Calculated properties

* O-deficient site (V_O) with added N close to the a-Al2O3/a-InGaZn4O7 interface, 6.4 Å into the amorphous InGaZn4O7 from interface 1: HSE06 (remark: one site in one model; includes a wider rearrangement of the stack; not checked against measurements) Eb(N) at constant q = +1 (vs. free N atom, Eb > 0 means bound) 3.56 eV
* an O vacancy with added N near the interface of amorphous HfO2 on amorphous In3GaZn2O8, 0.5 Å into the amorphous In3GaZn2O8 from interface 1: HSE06 (remark: one site in one model; includes a wider rearrangement of the stack; not checked against measurements) binding energy of N relative to a free N atom (positive if bound), Fermi level at the CBM of amorphous In3GaZn2O8 4.02 eV